First-principles data

formula  case  theory  remark  result
adsorbed (CH3)2NNH2 on Ru(0001) with preadsorbed F at 11.8 atoms/nm²  1.02 nm² cell  optB88-vdW//rev-vdW-DF2  the same calculation in rev-vdW-DF2 missed its lab check on clean surfaces  adsorption energy, with more negative values meaning stronger binding -2.32 eV; adsorption energy relative to that on the clean surface (positive = destabilized) -0.51 eV
SiH4 adsorbed on Si-terminated tetragonal MoSi2(112) precovered with 3.6 (Cp) per nm²  1.65 nm² cell  rev-vdW-DF2  this method missed its lab check on clean surfaces; the search may have missed a lower arrangement of the layer  adsorption energy, with more negative values meaning stronger binding -0.21 eV
CH4/α-cristobalite SiO2(101) with 4.9 Cl nm⁻²  coverage 0.61 per nm², intact  RPBE-D3//r²SCAN+rVV10  not checked against measurements  Ead (negative values indicate attraction to the surface) -0.13 eV
Mo(PhMe)2 adsorbed on Mo(110) precovered with 9.1 NH per nm²  1.75 nm² cell  rev-vdW-DF2  this method missed its lab check on clean surfaces; the layer has a lower arrangement that the search missed  adsorption energy, with more negative values meaning stronger binding -0.88 eV; adsorption energy relative to that on the clean surface (positive = destabilized) 1.18 eV
PF3-precovered Ir(111) (2.9 PF3 per nm²) with adsorbed O3  1.03 nm² cell  rev-vdW-DF2  this method missed its lab check on clean surfaces; a stray imaginary mode, so a lower structure may lie near; an adsorbed state may be short-lived; it may split as it lands  adsorption energy, with more negative values meaning stronger binding -2.67 eV; adsorption energy relative to that on the clean surface (positive = destabilized) 0.01 eV
AlH3 on Al/Cu-terminated θ-CuAl2(101)  -  RPBE//rev-vdW-DF2  the same calculation in rev-vdW-DF2 missed its lab check  adsorption energy, with more negative values meaning stronger binding -1.18 eV; formation energy from bulk Al and gaseous H2 0.12 eV
SiHCl3 on the CH2CHCH2-modified CoSi2(111) slab (silicon termination, initial CH2CHCH2 surface density 6.3 per nm²)  1.12 nm² cell  r²SCAN+rVV10//rev-vdW-DF2  the same calculation in rev-vdW-DF2 missed its lab check on clean surfaces; the surface itself rearranges; the search may have missed a lower arrangement of the layer  adsorption energy, with more negative values meaning stronger binding -0.44 eV; adsorption energy relative to that on the clean surface (positive = destabilized) -0.03 eV
AlH2I(ads) on NiAl(100) with Al termination  -  r²SCAN+rVV10//rev-vdW-DF2  the same calculation in rev-vdW-DF2 missed its lab check  adsorption energy, with more negative values meaning stronger binding -3.17 eV; formation energy w.r.t. Al(s) + HI(g) + H2(g) -3.16 eV